α-In$_2$Se$_3$-type monolayer of GaInSeTe$_2$ with Te-Ga-Se-In-Te stacking from the bottom, polar form: fourfold metal down, structure: reversed, fourfold metal up, lattice of the polar form / r²SCAN+rVV10 (remark: not checked against measurements; the gap closes away from the polar form, so it's sensitive to the k-mesh; the reversed form is unstable) / energy difference ΔE with respect to the polar phase 550.70 meV per 5-atom cell
monolayer of AlInS$_3$ adopting the α-In$_2$Se$_3$ structure, layer sequence S–In–S–Al–S from top to bottom, polar AbBaC arrangement on the lattice of the polar form, which has its tetrahedrally coordinated metal below / DFT (PBEsol) (remark: not checked against measurements) / energy difference ΔE with respect to the polar phase -5.72 meV per 5-atom cell
an α-In2Se3-type monolayer of Al2SeTe2 (Te-Al-Se-Al-Te from the bottom), in a form with sixfold metals and the middle anion off-centre, on its own relaxed lattice / DFT (PBEsol) (remark: not checked against measurements; the gap closes away from the polar form, so it's sensitive to the k-mesh) / energy difference ΔE with respect to the polar phase 124.76 meV per 5-atom cell
an α-In2Se3-type monolayer of AlGaSSe2 (Se-Al-S-Ga-Se from the bottom), the polar form is the one with its fourfold metal below, in the reversed form with its fourfold metal above, on the polar form's lattice / r²SCAN+rVV10 (remark: not checked against measurements; the polar form has no barrier to reversal) / energy difference ΔE with respect to the polar phase -304.30 meV per 5-atom cell / ΔV (vacuum above minus vacuum below) 1.962 V
monolayer of AlGaTe$_3$ adopting the α-In$_2$Se$_3$ structure, layer sequence Te–Ga–Te–Al–Te from top to bottom, relative to the polar form with its fourfold metal at the bottom, AbCaB form (both metals sixfold, middle anion centred), own relaxed lattice / r2SCAN meta-GGA (remark: not checked against measurements; the gap closes away from the polar form, so it's sensitive to the k-mesh; the polar form is unstable) / energy difference ΔE with respect to the polar phase 183.91 meV per 5-atom cell
monolayer of Ga$_2$Se$_2$Te adopting the α-In$_2$Se$_3$ structure, layer sequence Se–Ga–Te–Ga–Se from top to bottom, in a form with sixfold metals and the middle anion off-centre, on the polar form's lattice / DFT-LDA (remark: not checked against measurements; rough, as the gap is nearly or fully closed; the gap closes away from the polar form, so it's sensitive to the k-mesh; the polar form is unstable) / energy difference ΔE with respect to the polar phase -1.02 meV per 5-atom cell
an α-In2Se3-type monolayer of Ga2S3, in a form with both metals fourfold, on the polar form's lattice / r2SCAN meta-GGA (remark: not checked against measurements) / energy difference ΔE with respect to the polar phase 75.21 meV per 5-atom cell